Computed values

TiIrAu (100) surface in C2/m, #12, 8.7 Å thick film / HSE06 / theoretical bandgap 0.00 eV
CdZn3Te4 in R3m, (11-20) surface, 4.4 Å film / PBEsol+D3 / theoretical bandgap 2.55 eV
AuTlS2 in P4/mbm / HSE06 / theoretical bandgap 0.77 eV
HfSnS4 in C2/c, sheet, 2 layers / LDA / theoretical bandgap 0.92 eV
Pt2NiSi4 in R-3m, (11-20) surface, 3.8 Å film / HSE06 / theoretical bandgap 0.00 eV
Ta2Re4W in C2/m, #12 / HSE06 / theoretical bandgap 0.00 eV
K2Li2SnTe4 in Fmm2, #42 / LDA / theoretical bandgap 0.88 eV
MgSc3In2, (10-10) thin film, slab thickness ca. 9 Å, Miller indices {211} in the underlying cubic lattice, Al substitution at the outermost In positions / HSE06 / theoretical bandgap 0.00 eV
CaAuZn3 in Cmcm, #63 / HSE06 / theoretical bandgap 0.00 eV
Y2ScTi3Pt3 in Amm2 / PBEsol / theoretical bandgap 0.00 eV
NbIr2Cu (100) surface in I4/mmm, #139, 7.9 Å thick film / optB86b-vdW / theoretical bandgap 0.00 eV
RuIr2Co in P4/mmm, #123 / HSE06 / theoretical bandgap 0.00 eV
NiHfAs2 (100) surface in P4/nmm, #129, 9.5 Å thick film / HSE06 / theoretical bandgap 0.00 eV
MnZn in P4/mmm / r2SCAN / theoretical bandgap 0.00 eV
WPt3Cu2 (110) surface in P4/mmm, #123, 5.9 Å thick film / r2SCAN / theoretical bandgap 0.00 eV
BaCo2Ga5 (100) surface in Immm, #71, 8.1 Å thick film / HSE06 / theoretical bandgap 0.00 eV
TiTa2Ge6, (001) thin film, thickness ≈ 14 Å, indexed as {0001} in the underlying hexagonal cell, Mo substituted for the outermost Ta / HSE06 / theoretical bandgap 0.00 eV
Ca2Ga3Al (010) surface in Cm, #8, 4.5 Å thick film / r2SCAN / theoretical bandgap 0.00 eV
HfVO4 (010) surface in P2_1/c, #14, 7.7 Å thick film / HISS / theoretical bandgap 1.99 eV
RbSc5Te8 in C2/m, #12 / LDA / theoretical bandgap 0.29 eV
MgCd3STe3 (11-20) surface in P3m1, #156, 8.9 Å thick film / N12-SX / theoretical bandgap 2.61 eV
Ta2Se3 (010) surface in P2_1/m, #11, 10.1 Å thick film / HSE12 / theoretical bandgap 0.69 eV
GdZnPO (11-20) surface in R-3m, #166, 5.8 Å thick film / PBEsol / theoretical bandgap 1.00 eV
CaMgY2 in P4/mmm / HSE12s / theoretical bandgap 0.00 eV